Computed values

gas-phase reaction Cr(acnac)3 → Cr(acnac)2 + acnac, acnac: 4-methylamino-3-penten-2-onato by a collision-limit estimate on PBE0-D3(BJ) (remark: not checked against measurements) → upper-bound log10 k(p→∞) at 200 °C, with k in s⁻¹ -9.3, upper-bound log10 k(p→∞) at 300 °C, with k in s⁻¹ -3.8, upper-bound log10 k(p→∞) at 400 °C, with k in s⁻¹ 0.0
gas-phase reaction Ag(hfac)(CO) → Ag(hfac) + CO, hfac: hexafluoroacetylacetonato by a collision-limit estimate on ωB97M(2)//PBE0-D3(BJ) (remark: not checked against measurements) → upper-bound log10 k(p→∞) at 200 °C, with k in s⁻¹ 6.7, upper-bound log10 k(p→∞) at 300 °C, with k in s⁻¹ 8.5, upper-bound log10 k(p→∞) at 400 °C, with k in s⁻¹ 9.9
the gas-phase reaction BMe(NMe2)2 → BMe(NMe2) + NMe2 by a collision-limit estimate on PBE0-D3(BJ) (remark: not checked against measurements) → upper-bound log10 k(p→∞) at 200 °C, with k in s⁻¹ -27.7, upper-bound log10 k(p→∞) at 300 °C, with k in s⁻¹ -19.4, upper-bound log10 k(p→∞) at 400 °C, with k in s⁻¹ -13.6
gas-phase reaction Ir(CO)4 → Ir(CO)3 + CO by a collision-limit estimate on ωB97M-V//PBE0-D3(BJ) (remark: not checked against measurements) → upper-bound log10 k(p→∞) at 200 °C, with k in s⁻¹ 4.9, upper-bound log10 k(p→∞) at 300 °C, with k in s⁻¹ 7.3, upper-bound log10 k(p→∞) at 400 °C, with k in s⁻¹ 8.9
the gas-phase reaction Ti(NMe2)2(OiPr)2 → Ti(NMe2)(OiPr)2 + NMe2 by a collision-limit estimate on r²SCAN-D4//PBE0-D3(BJ) (remark: not checked against measurements) → upper-bound log10 k(p→∞) at 200 °C, with k in s⁻¹ -13.0, upper-bound log10 k(p→∞) at 300 °C, with k in s⁻¹ -7.2, upper-bound log10 k(p→∞) at 400 °C, with k in s⁻¹ -3.1
gas-phase reaction [Zn(CF3)2]2 → 2 Zn(CF3)2 by a collision-limit estimate on ωB97M(2)//PBE0-D3(BJ) (remark: not checked against measurements; the dimer is a loose pair) → upper-bound log10 k(p→∞) at 200 °C, with k in s⁻¹ 12.2
gas-phase reaction Hf(OMe)3(OiPr) → Hf(OMe)3 + OiPr by a collision-limit estimate on r²SCAN-D4//PBE0-D3(BJ) (remark: not checked against measurements) → upper-bound log10 k(p→∞) at 200 °C, with k in s⁻¹ -30.8, upper-bound log10 k(p→∞) at 300 °C, with k in s⁻¹ -21.7, upper-bound log10 k(p→∞) at 400 °C, with k in s⁻¹ -15.3
gas-phase reaction Rh(thd)(C2H4)2 → Rh(thd)(C2H4) + C2H4, thd: 2,2,6,6-tetramethyl-3,5-heptanedionato by a collision-limit estimate on r²SCAN-D4//PBE0-D3(BJ) (remark: not checked against measurements) → upper-bound log10 k(p→∞) at 200 °C, with k in s⁻¹ -1.7, upper-bound log10 k(p→∞) at 300 °C, with k in s⁻¹ 2.0, upper-bound log10 k(p→∞) at 400 °C, with k in s⁻¹ 4.5
gas-phase reaction GaMe2(SiCl3) → GaMe2 + SiCl3 by a collision-limit estimate on r²SCAN-D4//PBE0-D3(BJ) (remark: not checked against measurements) → upper-bound log10 k(p→∞) at 200 °C, with k in s⁻¹ -12.8, upper-bound log10 k(p→∞) at 300 °C, with k in s⁻¹ -7.4, upper-bound log10 k(p→∞) at 400 °C, with k in s⁻¹ -3.5
the gas-phase reaction CrO2(OEt)2 → CrO2(OEt) + OEt by a collision-limit estimate on PBE0-D3(BJ) (remark: not checked against measurements) → upper-bound log10 k(p→∞) at 200 °C, with k in s⁻¹ -9.6, upper-bound log10 k(p→∞) at 300 °C, with k in s⁻¹ -4.3, upper-bound log10 k(p→∞) at 400 °C, with k in s⁻¹ -0.6
gas-phase reaction Fe(iPrCp)2 → Fe(iPrCp) + iPrCp by a collision-limit estimate on ωB97M-V//PBE0-D3(BJ) (remark: not checked against measurements; unsure, as CCSD(T) disagrees; a ground state's spin is unsure) → upper-bound log10 k(p→∞) at 200 °C, with k in s⁻¹ -23.6, upper-bound log10 k(p→∞) at 300 °C, with k in s⁻¹ -15.3, upper-bound log10 k(p→∞) at 400 °C, with k in s⁻¹ -9.5
gas-phase reaction Mo(NEtMe)4 → Mo(NEtMe)3 + NEtMe by a collision-limit estimate on r²SCAN-D4//PBE0-D3(BJ) (remark: not checked against measurements) → upper-bound log10 k(p→∞) at 200 °C, with k in s⁻¹ -6.0, upper-bound log10 k(p→∞) at 300 °C, with k in s⁻¹ -1.1, upper-bound log10 k(p→∞) at 400 °C, with k in s⁻¹ 2.3
gas-phase reaction Zn(CH2Ph)Cl → ZnCl + CH2Ph by a collision-limit estimate on ωB97M(2)//PBE0-D3(BJ) (remark: not checked against measurements) → upper-bound log10 k(p→∞) at 200 °C, with k in s⁻¹ -10.8, upper-bound log10 k(p→∞) at 300 °C, with k in s⁻¹ -5.7, upper-bound log10 k(p→∞) at 400 °C, with k in s⁻¹ -2.1
gas-phase reaction [ZnF2]2 → 2 ZnF2 by a collision-limit estimate on ωB97M-V//PBE0-D3(BJ) (remark: not checked against measurements) → upper-bound log10 k(p→∞) at 200 °C, with k in s⁻¹ 2.6, upper-bound log10 k(p→∞) at 300 °C, with k in s⁻¹ 5.0, upper-bound log10 k(p→∞) at 400 °C, with k in s⁻¹ 6.7
gas-phase reaction Pd(thd)2 → Pd(thd) + thd, thd: 2,2,6,6-tetramethyl-3,5-heptanedionato by a collision-limit estimate on PBE0-D3(BJ) (remark: not checked against measurements) → upper-bound log10 k(p→∞) at 200 °C, with k in s⁻¹ -15.6, upper-bound log10 k(p→∞) at 300 °C, with k in s⁻¹ -8.8, upper-bound log10 k(p→∞) at 400 °C, with k in s⁻¹ -4.0
the gas-phase reaction Ti(nPr)(OMe)3 → Ti(OMe)3 + nPr by a collision-limit estimate on r²SCAN-D4//PBE0-D3(BJ) (remark: not checked against measurements) → upper-bound log10 k(p→∞) at 200 °C, with k in s⁻¹ -3.1, upper-bound log10 k(p→∞) at 300 °C, with k in s⁻¹ 1.2, upper-bound log10 k(p→∞) at 400 °C, with k in s⁻¹ 4.3